Compound  Symmetry  Case  Functional  Remark  Result
Sr2YInS5  Cmc21  -  DFT-r2SCAN  -  static relative permittivity 23.8
CdSbS₂Br  C2/m, #12  hole-type charge carriers  HSE06+SOC  -  Seebeck coefficient at 600 K and a carrier concentration of 1e+18 cm⁻³ 706 μV K⁻¹; Seebeck coefficient at 600 K and a carrier concentration of 1e+19 cm⁻³ 507 μV K⁻¹; Seebeck coefficient at 600 K and a carrier concentration of 1e+20 cm⁻³ 311 μV K⁻¹; Seebeck coefficient at 600 K and a carrier concentration of 1e+21 cm⁻³ 127 μV K⁻¹
MgNb₄O₁₀  P1, #1  -  DFT-r2SCAN  signs depend on the cell's orientation  e21 component of the piezoelectric stress tensor -0.28 C/m2; e22 component of the piezoelectric stress tensor -0.39 C/m2; e23 component of the piezoelectric stress tensor -0.66 C/m2; e24 component of the piezoelectric stress tensor 0.22 C/m2; e25 component of the piezoelectric stress tensor -0.09 C/m2; e26 component of the piezoelectric stress tensor -0.01 C/m2
CaFeTeO₆  P312, #149  -  r²SCAN+U  Force constants that were fitted to randomly displaced supercells do give a clearly imaginary mode, which these waves may have missed  root mean square atomic displacement (O, ∥ c, 298 K) 0.092 Å; r.m.s. amplitude of thermal vibration of O transverse to the c-axis at T = 298 K 0.086 Å